DFT results

compound & symmetry & method & result \\
\hline
TiZrSi & P6̄2m, No. 189 & r2SCAN & magnetic moment 0.00 μB/atom \\
Ir₂Mn₆N & C2/m, No. 12 & r2SCAN & largest atomic moment 3.77 μB; magnetisation 0.79 T; size of the spin polarisation at Fermi level 2 %; lead of parallel spins over the best other order -321 meV per magnetic atom \\